DFT results

We ran PBEsol on WRu2Ga in P4/mmm and found that its DOS near EF (about ±0.2 eV) is 0.599 states/eV per atom, its mean carrier speed at the Fermi energy is 4.904 10⁵ m/s, its modulus of rigidity (Hill average) is 115.0 GPa, its aggregate Young's modulus Y (VRH) is 303.3 GPa, its stiffness matrix element C11 is 401.2 GPa and its stiffness matrix element C12 is 192.1 GPa.
We ran PBEsol on hcp Co in P6_3/mmc (remark: doubtful) and found that its mean carrier speed at the Fermi energy is 3.460 10⁵ m/s.
When Ni-site Pt (next to 6 Au and 6 Ni) in Ni7Au2 in P-31m (1 in 21) is calculated with r²SCAN, the length of lattice vector a is 4.576 Å, the unit-cell edge length c is 6.225 Å, the average distance from the dopant site to its 12 nearest neighbors is 2.669 Å and the relative variation of the volume per atom is 1.938 %.
When ordered LuTe0.5Se0.25S0.25 in P2/m is calculated with PBEsol, the B0 is 83 GPa.